formula & symmetry & functional & bulk modulus B [GPa] \\
\hline
SnSe2 & R-3m & vdW-DF-cx & 30 \\
HgZnSSe & P63mc & PBEsol & 62 \\